Simulation summary

otherwise H-covered Si(110), band of the bend of SiH bonded to three Si (the higher in wavenumber of 2 such; one mode per cell) at the reacting site before the step SiH3CH3(g) → SiH2CH3* + H* (at two bonded surface atoms (bare Si and bare Si)), 1.3 nm² cell | rev-vdW-DF2 | ω_harm 626 cm⁻¹
amorphous SiO2 with a surface OH density of 4.1 nm⁻², band of the O-H stretch of OH bonded to Si (2 modes per cell) at the reacting site after the step O-H* + O-HfCl3* → (O)2HfCl2* + HCl (earlier: HfCl4 binds at O-H and loses Cl as HCl), A_cell = 1.5 nm² | DFT-PBEsol (remark: such values missed their lab check in r2SCAN+rVV10; one small patch, and a learned potential made the glass; the product may have lower forms) | mean harmonic wavenumber weighted by IR intensity 3732 cm⁻¹